First-principles data

r²SCAN run on BeCdGeO4 (space group I-4) finished: length of lattice vector a = 4.810 Å, c-axis length = 7.259 Å, ρ = 5.102 g/cm^3, ⟨dNN⟩ = 1.727 Å, mean bond length at the O site for 2-fold coordination = 1.689 Å
r²SCAN run on α-MgH2, at p = 4.5 GPa finished: length of lattice vector a = 4.341 Å, c-axis length = 2.944 Å, ρ = 1.575 g/cm^3, ⟨dNN⟩ = 1.870 Å, shortest Mg–X distance (X in the first shell) = 1.870 Å, distance from Mg to its farthest first-shell neighbor = 1.899 Å; vs observed: MgH2 (P42/mnm) at ambient pressure: density 1.44 g/cm³; MgH2 (rutile, P42/mnm) at ambient pressure: a = 4.518, c = 3.021 Å (powder, synchrotron XRD)
r²SCAN run on Mg2STe (space group P3m1), under biaxial strain of +0.75% in the (0001) plane finished: length of lattice vector a = 4.318 Å, c-axis length = 6.930 Å, ρ = 3.091 g/cm^3, ⟨dNN⟩ = 2.542 Å, shortest Mg–X distance (X in the first shell) = 2.441 Å, distance from Mg to its farthest first-shell neighbor = 2.806 Å
HSE run on Na2CdSTe (space group P3m1) finished: length of lattice vector a = 4.601 Å, c-axis length = 7.248 Å, ρ = 3.975 g/cm^3, ⟨dNN⟩ = 2.740 Å, shortest S–X distance (X in the first shell) = 2.540 Å, distance from S to its farthest first-shell neighbor = 3.028 Å